First-principles data

formula & space group & case & functional & result & observed \\
\hline
TiN & - & - & PET-MAD-S 1.6 (machine-learned potential) & formation energy -1.99 eV/atom & formation enthalpy = -337.9 kJ/mol (fcc metal lattice, 298 K) \\
monoclinic CaHfPd4P4 & C2/m, monoclinic & - & r2SCAN & volume 16.8 Å³/atom & - \\
EuCu2Zn3 & Pnma & - & PBE+U & volume 18.2 Å³/atom & - \\
orthorhombic Co3Ag & Pmmm, orthorhombic & +1.5% (001) biaxial strain & PBE & net magnetic moment 1.26 μB/atom & - \\